{"formula": "RbAuF6", "sg": "R-3", "xc": "r²SCAN", "number of 4p electrons per rubidium atom in filled states": 6.0, "centroid of the occupied Rb 4p PDOS (E_VBM = 0) [eV]": -6.50, "number of 5d electrons per gold atom in filled states": 7.9, "centroid of the occupied Au 5d PDOS (E_VBM = 0) [eV]": -4.94, "number of 2p electrons per fluorine atom in filled states": 5.5, "centroid of the occupied F 2p PDOS (E_VBM = 0) [eV]": -1.97}
{"formula": "ScTaRuIr", "sg": "F-43m", "xc": "r²SCAN", "number of 3d electrons per scandium atom in filled states": 1.9, "DOS-weighted average of E − E_F over occupied Sc 3d states [eV]": -3.44, "number of 5d electrons per tantalum atom in filled states": 3.8, "DOS-weighted average of E − E_F over occupied Ta 5d states [eV]": -3.70, "number of 4d electrons per ruthenium atom in filled states": 7.4, "DOS-weighted average of E − E_F over occupied Ru 4d states [eV]": -3.19}
{"formula": "KCN4HO5", "sg": "Cc", "xc": "r²SCAN", "number of 1s electrons per hydrogen atom in filled states": 0.5, "centroid of the occupied H 1s PDOS (E_VBM = 0) [eV]": -8.56, "number of 2p electrons per oxygen atom in filled states": 4.5, "centroid of the occupied O 2p PDOS (E_VBM = 0) [eV]": -2.82}
{"formula": "LiPbBiCl6", "sg": "No. 163", "xc": "r2SCAN+rVV10", "number of 6s electrons per lead atom in filled states": 2.0, "centroid of the occupied Pb 6s PDOS (E_VBM = 0) [eV]": -6.21, "number of 6p electrons per lead atom in filled states": 1.2, "number of 6s electrons per bismuth atom in filled states": 2.0, "centroid of the occupied Bi 6s PDOS (E_VBM = 0) [eV]": -9.20, "number of 6p electrons per bismuth atom in filled states": 1.8}
{"formula": "Cs4CuP2Cl12", "sg": "No. 12", "xc": "r2SCAN+rVV10", "number of 5p electrons per cesium atom in filled states": 6.0, "centroid of the occupied Cs 5p PDOS (E_VBM = 0) [eV]": -7.06, "number of 3d electrons per copper atom in filled states": 9.4, "centroid of the occupied Cu 3d PDOS (E_VBM = 0) [eV]": -2.21, "number of 3p electrons per phosphorus atom in filled states": 2.3, "number of 3p electrons per chlorine atom in filled states": 5.5}
{"formula": "SrPd2O4", "sg": "No. 88", "xc": "r²SCAN", "number of 4d electrons per palladium atom in filled states": 8.2, "DOS-weighted average of E − E_F over occupied Pd 4d states [eV]": -3.04, "number of 2p electrons per oxygen atom in filled states": 4.9, "DOS-weighted average of E − E_F over occupied O 2p states [eV]": -3.07}
{"formula": "Ba2PtAu", "sg": "No. 225", "xc": "r²SCAN", "number of 5p electrons per barium atom in filled states": 6.0, "DOS-weighted average of E − E_F over occupied Ba 5p states [eV]": -14.15, "number of 5d electrons per platinum atom in filled states": 9.5, "DOS-weighted average of E − E_F over occupied Pt 5d states [eV]": -2.56, "number of 5d electrons per gold atom in filled states": 9.8, "DOS-weighted average of E − E_F over occupied Au 5d states [eV]": -4.78}
{"formula": "K2Sc2HfSe6", "sg": "C2/m", "xc": "r2SCAN+rVV10", "number of 3p electrons per potassium atom in filled states": 6.0, "centroid of the occupied K 3p PDOS (E_VBM = 0) [eV]": -13.73, "number of 3d electrons per scandium atom in filled states": 1.6, "number of 5d electrons per hafnium atom in filled states": 2.6, "number of 4p electrons per selenium atom in filled states": 4.8, "centroid of the occupied Se 4p PDOS (E_VBM = 0) [eV]": -2.20}
{"formula": "Nb2SbO6", "sg": "No. 15", "xc": "r²SCAN", "number of 4d electrons per niobium atom in filled states": 2.6, "DOS-weighted average of E − E_F over occupied Nb 4d states [eV]": -6.14, "number of 5s electrons per antimony atom in filled states": 1.6, "DOS-weighted average of E − E_F over occupied Sb 5s states [eV]": -8.73, "number of 5p electrons per antimony atom in filled states": 1.5, "DOS-weighted average of E − E_F over occupied Sb 5p states [eV]": -6.32}
{"formula": "KNd2NbO6", "sg": "No. 12", "xc": "r²SCAN", "number of 2p electrons per oxygen atom in filled states": 4.9, "centroid of the occupied O 2p PDOS (E_VBM = 0) [eV]": -1.78}
{"formula": "Ba3(BO3)(PO4)", "sg": "No. 186", "xc": "r²SCAN", "number of 5p electrons per barium atom in filled states": 5.9, "centroid of the occupied Ba 5p PDOS (E_VBM = 0) [eV]": -11.06, "number of 2p electrons per boron atom in filled states": 1.0, "centroid of the occupied B 2p PDOS (E_VBM = 0) [eV]": -3.67, "number of 3p electrons per phosphorus atom in filled states": 1.1, "centroid of the occupied P 3p PDOS (E_VBM = 0) [eV]": -5.21}
{"formula": "Sc11Ir4Ga9", "sg": "No. 65", "xc": "r²SCAN", "number of 4p electrons per gallium atom in filled states": 2.4, "DOS-weighted average of E − E_F over occupied Ga 4p states [eV]": -2.60}
{"formula": "Ca6Ga2O", "sg": "P21/c", "xc": "r²SCAN", "number of 4s electrons per gallium atom in filled states": 1.6, "DOS-weighted average of E − E_F over occupied Ga 4s states [eV]": -5.63, "number of 4p electrons per gallium atom in filled states": 3.7, "DOS-weighted average of E − E_F over occupied Ga 4p states [eV]": -0.94, "number of 2p electrons per oxygen atom in filled states": 5.4, "DOS-weighted average of E − E_F over occupied O 2p states [eV]": -4.90}
{"formula": "Ag5BS4", "sg": "Pmmn", "xc": "r²SCAN", "number of 4d electrons per silver atom in filled states": 9.8, "DOS-weighted average of E − E_F over occupied Ag 4d states [eV]": -4.30, "number of 2p electrons per boron atom in filled states": 2.3, "number of 3p electrons per sulfur atom in filled states": 4.7, "DOS-weighted average of E − E_F over occupied S 3p states [eV]": -3.94}
{"formula": "Tl2AgCuSe4", "sg": "I-4", "xc": "r2SCAN+rVV10", "number of 6s electrons per thallium atom in filled states": 1.3, "DOS-weighted average of E − E_F over occupied Tl 6s states [eV]": -6.71, "number of 6p electrons per thallium atom in filled states": 1.5, "number of 4d electrons per silver atom in filled states": 9.8, "DOS-weighted average of E − E_F over occupied Ag 4d states [eV]": -3.74, "number of 3d electrons per copper atom in filled states": 9.7}
{"formula": "Ba4AgSn3O12", "sg": "No. 229", "xc": "r²SCAN", "number of 4d electrons per silver atom in filled states": 8.9, "DOS-weighted average of E − E_F over occupied Ag 4d states [eV]": -4.95, "number of 5p electrons per barium atom in filled states": 5.9, "DOS-weighted average of E − E_F over occupied Ba 5p states [eV]": -10.74, "number of 5s electrons per tin atom in filled states": 0.6, "DOS-weighted average of E − E_F over occupied Sn 5s states [eV]": -7.13}
{"formula": "Rb2KZnF6", "sg": "No. 87", "xc": "r²SCAN", "number of 2p electrons per fluorine atom in filled states": 5.7, "DOS-weighted average of E − E_F over occupied F 2p states [eV]": -1.79}
{"formula": "VP4", "sg": "No. 15", "xc": "r²SCAN", "number of 3d electrons per vanadium atom in filled states": 4.0, "centroid of the occupied V 3d PDOS (E_VBM = 0) [eV]": -1.75, "number of 3p electrons per phosphorus atom in filled states": 3.5, "centroid of the occupied P 3p PDOS (E_VBM = 0) [eV]": -4.72}
{"formula": "TlInNpBr6", "sg": "No. 102", "xc": "r2SCAN+U", "number of 6d electrons per neptunium atom in filled states": 2.2, "number of 5f electrons per neptunium atom in filled states": 3.8, "centroid of the occupied Np 5f PDOS (E_VBM = 0) [eV]": -1.89, "number of 4p electrons per bromine atom in filled states": 5.3, "centroid of the occupied Br 4p PDOS (E_VBM = 0) [eV]": -2.23}
{"formula": "AgFeBrCl3", "sg": "P1", "xc": "r2SCAN+U+rVV10", "number of 4d electrons per silver atom in filled states": 9.9, "centroid of the occupied Ag 4d PDOS (E_VBM = 0) [eV]": -1.63, "number of 3d electrons per iron atom in filled states": 5.9, "centroid of the occupied Fe 3d PDOS (E_VBM = 0) [eV]": -5.75, "number of 4p electrons per bromine atom in filled states": 5.5, "centroid of the occupied Br 4p PDOS (E_VBM = 0) [eV]": -1.76}
{"formula": "Ca2Zn3Al4Sn", "sg": "No. 115", "xc": "r²SCAN", "number of 3d electrons per zinc atom in filled states": 9.9, "DOS-weighted average of E − E_F over occupied Zn 3d states [eV]": -7.76, "number of 3p electrons per aluminum atom in filled states": 2.9, "DOS-weighted average of E − E_F over occupied Al 3p states [eV]": -2.98, "number of 5s electrons per tin atom in filled states": 1.3, "DOS-weighted average of E − E_F over occupied Sn 5s states [eV]": -8.33}
{"formula": "Zr3Cr2Ga6", "sg": "No. 59", "xc": "r²SCAN", "number of 4d electrons per zirconium atom in filled states": 3.1, "DOS-weighted average of E − E_F over occupied Zr 4d states [eV]": -2.16, "number of 3d electrons per chromium atom in filled states": 5.0, "DOS-weighted average of E − E_F over occupied Cr 3d states [eV]": -2.22, "number of 4s electrons per gallium atom in filled states": 1.1, "DOS-weighted average of E − E_F over occupied Ga 4s states [eV]": -6.77}
{"formula": "Ti3MoAu", "sg": "No. 63", "xc": "r²SCAN", "number of 3d electrons per titanium atom in filled states": 2.9, "DOS-weighted average of E − E_F over occupied Ti 3d states [eV]": -1.43, "number of 4d electrons per molybdenum atom in filled states": 5.7, "DOS-weighted average of E − E_F over occupied Mo 4d states [eV]": -1.65, "number of 5d electrons per gold atom in filled states": 9.4, "DOS-weighted average of E − E_F over occupied Au 5d states [eV]": -5.88}
{"formula": "Sc3RhGaAl2Sn2", "sg": "No. 38", "xc": "r²SCAN", "number of 4p electrons per gallium atom in filled states": 2.4, "DOS-weighted average of E − E_F over occupied Ga 4p states [eV]": -3.74, "number of 3p electrons per aluminum atom in filled states": 2.3, "DOS-weighted average of E − E_F over occupied Al 3p states [eV]": -3.83, "number of 5s electrons per tin atom in filled states": 1.3, "DOS-weighted average of E − E_F over occupied Sn 5s states [eV]": -8.37}
{"formula": "CuMnWO6", "sg": "No. 102", "xc": "r2SCAN+U", "number of 3d electrons per copper atom in filled states": 9.1, "centroid of the occupied Cu 3d PDOS (E_VBM = 0) [eV]": -3.75, "number of 3d electrons per manganese atom in filled states": 4.8, "centroid of the occupied Mn 3d PDOS (E_VBM = 0) [eV]": -4.57, "number of 5d electrons per tungsten atom in filled states": 3.0, "centroid of the occupied W 5d PDOS (E_VBM = 0) [eV]": -5.09}
{"formula": "C10H10Br2Cl6N2Sn", "sg": "No. 14", "xc": "r2SCAN+rVV10", "number of 2p electrons per nitrogen atom in filled states": 3.5, "centroid of the occupied N 2p PDOS (E_VBM = 0) [eV]": -6.70, "number of 1s electrons per hydrogen atom in filled states": 0.6, "centroid of the occupied H 1s PDOS (E_VBM = 0) [eV]": -5.79, "number of 5s electrons per tin atom in filled states": 1.1, "centroid of the occupied Sn 5s PDOS (E_VBM = 0) [eV]": -7.69}
{"formula": "Mg3CrHf2N6", "sg": "No. 12", "xc": "r²SCAN", "number of 3d electrons per chromium atom in filled states": 4.3, "DOS-weighted average of E − E_F over occupied Cr 3d states [eV]": -2.45, "number of 5d electrons per hafnium atom in filled states": 2.1, "DOS-weighted average of E − E_F over occupied Hf 5d states [eV]": -3.61, "number of 2p electrons per nitrogen atom in filled states": 4.5, "DOS-weighted average of E − E_F over occupied N 2p states [eV]": -2.81}
{"formula": "ScMg2Pt", "sg": "F-43m", "xc": "r²SCAN", "number of 3d electrons per scandium atom in filled states": 2.1, "DOS-weighted average of E − E_F over occupied Sc 3d states [eV]": -1.80, "number of 5d electrons per platinum atom in filled states": 9.2, "DOS-weighted average of E − E_F over occupied Pt 5d states [eV]": -3.39}
{"formula": "CuAsTe", "sg": "Pnma", "xc": "r²SCAN", "number of 5s electrons per tellurium atom in filled states": 1.8, "DOS-weighted average of E − E_F over occupied Te 5s states [eV]": -11.82, "number of 5p electrons per tellurium atom in filled states": 4.4, "DOS-weighted average of E − E_F over occupied Te 5p states [eV]": -3.48}
{"formula": "LaYZn2In2", "sg": "No. 164", "xc": "r²SCAN", "number of 3d electrons per zinc atom in filled states": 9.9, "DOS-weighted average of E − E_F over occupied Zn 3d states [eV]": -7.39, "number of 5s electrons per indium atom in filled states": 1.3, "DOS-weighted average of E − E_F over occupied In 5s states [eV]": -5.82, "number of 5p electrons per indium atom in filled states": 2.8, "DOS-weighted average of E − E_F over occupied In 5p states [eV]": -1.92}
{"formula": "RhCu2Au", "sg": "No. 123", "xc": "r²SCAN", "number of 4d electrons per rhodium atom in filled states": 8.4, "DOS-weighted average of E − E_F over occupied Rh 4d states [eV]": -2.39, "number of 3d electrons per copper atom in filled states": 9.7, "DOS-weighted average of E − E_F over occupied Cu 3d states [eV]": -2.55, "number of 5d electrons per gold atom in filled states": 9.7, "DOS-weighted average of E − E_F over occupied Au 5d states [eV]": -4.80}
{"formula": "CdAsCl", "sg": "No. 11", "xc": "r2SCAN+rVV10", "number of 4d electrons per cadmium atom in filled states": 10, "centroid of the occupied Cd 4d PDOS (E_VBM = 0) [eV]": -8.96, "number of 4s electrons per arsenic atom in filled states": 1.8, "centroid of the occupied As 4s PDOS (E_VBM = 0) [eV]": -11.06, "number of 4p electrons per arsenic atom in filled states": 3.6, "centroid of the occupied As 4p PDOS (E_VBM = 0) [eV]": -3.24}